Simulation summary

L12 Pd$_{3}$V
functional: r²SCAN+rVV10
density of states within about 0.4 eV of the Fermi level: 0.965 states/eV per atom
spin polarisation near the Fermi level: 59.18 %
largest spin moment on one atom: 1.599 μB

Al$_{4}$MgY (100) (space group Immm), slab thickness = 4.5 Å
functional: PET-OMAD-S (machine-learned potential)
surface energy: 1.09 J/m²

eta2-AlCu, substitutional Ga impurity at the Al site (next to 5 Al and 6 Cu), 1/15 substitution
functional: HSE06
substitution energy: 0.20 eV

O$_{4}$SbSc (001) (space group P2$_{1}$/c), slab thickness = 13.2 Å
functional: HISS
calculated smallest direct gap: 4.787 eV